First-principles data

hafnium diselenide, 2D sheet / DFT-HSE06 / electron affinity 4.8 eV